DFT results

Task: estimate the G0W0 with spin-orbit coupling result for triclinic Cd7Zn8GeSe8S8 [P1].
Answer: calculated Eg 1.63 eV

Task: estimate the HSE06 hybrid DFT result for cubic Na3LaO3 [Pm-3m].
Answer: calculated Eg 2.32 eV

Task: estimate the DD-RSH-CAM with spin-orbit coupling result for InAsSe [Pbam].
Answer: calculated Eg 1.35 eV

Task: estimate the r2SCAN meta-GGA result for Al4SnC4 [P63mc].
Answer: calculated Eg 0.99 eV

Task: estimate the HSE06 hybrid DFT result for monoclinic Rb2SrZn2O4 [C2/m].
Answer: calculated Eg 3.45 eV

Q: What does HSE06 hybrid DFT give for Cs6OBr4 [R-3c]?
A: The calculated Eg is 3.14 eV.

Q: What does r2SCAN meta-GGA give for trigonal RuAl15C8 [P3m1]?
A: The calculated Eg is 0.00 eV.

Q: What does GW (G0W0 from r²SCAN) give for anti-bixbyite trimagnesium dinitride?
A: The calculated Eg is 3.29 eV.
Experimentally, it has a band gap of 2.8 eV (anti-bixbyite).

Q: What does HSE06 hybrid DFT give for monoclinic double perovskite Sr2SmNbO6 (remark: 4f levels left out)?
A: The calculated Eg is 4.80 eV.

Task: estimate the r2SCAN meta-GGA result for tetragonal CuCdAlTe3 [I-42d].
Answer: calculated Eg 1.32 eV

Task: estimate the HSE06 hybrid DFT result for AgHf4N3 [R-3m].
Answer: calculated Eg 0.00 eV

Task: estimate the HSE06 hybrid DFT result for trigonal PbAl2Ge2O8 [P-3].
Answer: calculated Eg 5.17 eV